compound, case, theory, remark, result
amorphous phase of In-Ga-Zn-O with 4:2:3 cation stoichiometry, "In atom (bonded to 5 O; 3.96 Å from the defect) at an O vacancy (charge +2; the missing O was bonded to 1 In, 1 Ga and 1 Zn; nearest metals Zn at 2.1 Å, Ga at 2.4 Å, In at 2.5 Å, In at 3.0 Å and Zn at 3.0 Å)", LAK on r2SCAN geometries, "such values missed their lab check, which had only other elements; a learned potential made the glass", ¹¹⁵In quadrupole coupling C_Q (eQV_zz/h) -224 MHz
reduced-density amorphous InGaZnO4 (ρ = 5.53 g cm⁻³), "In atom (bonded to 6 O at 2.07 to 2.48 Å), undefected host, quenched structure no. 8", r2SCAN, "such values missed their lab check, which had only other elements; a learned potential made the glass", ¹¹⁵In quadrupole coupling C_Q (eQV_zz/h) -311 MHz; η (EFG) 0.58
"indium zinc oxide (amorphous, 1 In per 2 Zn)", "In atom (bonded to 5 O; to 6 O without the defect; 2.62 Å from the defect) at an O vacancy holding two H (charge 0; as two H on metals; the missing O was bonded to 4 In; nearest metals In at 2.3 Å, In at 2.6 Å, In at 2.6 Å, In at 2.8 Å and Zn at 3.0 Å)", HSE06 on r2SCAN geometries, "such values missed their lab check, which had only other elements; a learned potential made the glass", ¹¹⁵In quadrupole coupling C_Q (eQV_zz/h) 374 MHz
amorphous In-Ga oxide (In:Ga = 3:1), "In atom (bonded to 6 O; 3.92 Å from the defect) at an O vacancy holding one H (charge +1; as H on metal; the missing O was bonded to 1 In and 2 Ga; nearest metals Ga at 2.1 Å, In at 2.3 Å, Ga at 2.7 Å, Ga at 3.3 Å and In at 3.5 Å)", r2SCAN, "such values missed their lab check, which had only other elements; a learned potential made the glass", ¹¹⁵In quadrupole coupling C_Q (eQV_zz/h) -185 MHz; η (EFG) 0.80
amorphous phase of In-Ga-Zn-O with 1:2:1 cation stoichiometry, "In atom (bonded to 5 O; 3.52 Å from the defect) at an O vacancy (charge +2; the missing O was bonded to 1 In and 2 Ga; nearest metals Ga at 2.0 Å, In at 2.4 Å, Ga at 2.6 Å, Zn at 2.6 Å and In at 3.2 Å)", HSE06 on r2SCAN geometries, "such values missed their lab check, which had only other elements; a learned potential made the glass; includes a lasting rearrangement of the glass", ¹¹⁵In quadrupole coupling C_Q (eQV_zz/h) 141 MHz
amorphous phase of In-Ga-Zn-O with 10:1:1 cation stoichiometry, "In atom (bonded to 5 O; 3.31 Å from the defect) at interstitial H (charge -1; as H on metal; nearest metals In at 1.9 Å, In at 2.2 Å, In at 2.6 Å, In at 3.2 Å and In at 3.3 Å)", HSE06 on r2SCAN geometries, "such values missed their lab check, which had only other elements; a learned potential made the glass; usually not the lowest form at this charge", ¹¹⁵In quadrupole coupling C_Q (eQV_zz/h) -288 MHz
amorphous phase of In-Ga-Zn-O with 2:1:1 cation stoichiometry, "In atom (bonded to 6 O; 3.88 Å from the defect) at an O vacancy holding one H (charge -1; as H on metal; the missing O was bonded to 3 In and 1 Zn; nearest metals Zn at 1.8 Å, In at 2.2 Å, In at 2.7 Å, In at 2.8 Å and In at 3.4 Å)", HSE06 on r2SCAN geometries, "such values missed their lab check, which had only other elements; a learned potential made the glass; it may ionize in a larger cell; metals trap two of the electrons, and in HSE06 such forms are almost never as stable as charge +1", ¹¹⁵In quadrupole coupling C_Q (eQV_zz/h) -251 MHz
amorphous In-Ga-Zn oxide (In:Ga:Zn = 1:1:2), "In atom (bonded to 5 O at 2.05 to 2.18 Å), defect-free, quenched sample 2", r2SCAN with semicore states, "such values missed their lab check, which had only other elements; a learned potential made the glass", ¹¹⁵In quadrupole coupling C_Q (eQV_zz/h) 362 MHz
amorphous phase of In-Ga-Zn-O with 4:1:1 cation stoichiometry, "In atom (bonded to 5 O and 1 H; to 5 O without the defect; 2.04 Å from the defect) at interstitial H (charge -1; as H on metal; nearest metals In at 1.9 Å, Zn at 2.0 Å, In at 2.0 Å, Ga at 3.2 Å and In at 3.5 Å)", LAK on r2SCAN geometries, "such values missed their lab check, which had only other elements; a learned potential made the glass; usually not the lowest form at this charge", ¹¹⁵In quadrupole coupling C_Q (eQV_zz/h) 120 MHz
amorphous phase of In-Ga-Zn-O with 3:1:1 cation stoichiometry, "In atom (bonded to 5 O; 2.78 Å from the defect) at interstitial H (charge +1; as a hydroxyl; nearest metals In at 2.5 Å, Ga at 2.6 Å, In at 2.7 Å, In at 2.7 Å and In at 2.8 Å)", HSE06 on r2SCAN geometries, "such values missed their lab check, which had only other elements; a learned potential made the glass", ¹¹⁵In quadrupole coupling C_Q (eQV_zz/h) -353 MHz
amorphous phase of In-Ga-Zn-O with 5:1:6 cation stoichiometry, "In atom (bonded to 6 O; 2.66 Å from the defect) at interstitial H (charge +1; as a hydroxyl; nearest metals Zn at 2.2 Å, Zn at 2.5 Å, In at 2.6 Å, In at 2.7 Å and Ga at 2.9 Å)", r2SCAN, "such values missed their lab check, which had only other elements; a learned potential made the glass", ¹¹⁵In quadrupole coupling C_Q (eQV_zz/h) 146 MHz; η (EFG) 0.59
amorphous In-Ga-Zn oxide (In:Ga:Zn = 5:1:3), "In atom (with a share of the trapped electrons; neighbours O at 2.18, 2.19, 2.28, 2.31 and 2.52 Å; nearest metal In at 2.91 Å; 1.89 Å from the defect) at an O vacancy holding one H (charge -1; as H on metal; the missing O was bonded to 2 In, 1 Ga and 1 Zn; nearest metals In at 1.8 Å, In at 1.9 Å, In at 2.7 Å, In at 3.3 Å and Ga at 3.6 Å)", LAK on r2SCAN geometries, "such values missed their lab check, which had only other elements; a learned potential made the glass; it may ionize in a larger cell; metals trap two of the electrons, and in HSE06 such forms are almost never as stable as charge +1; the sign means little, as η is near 1", ¹¹⁵In quadrupole coupling C_Q (eQV_zz/h) -250 MHz; η (EFG) 0.87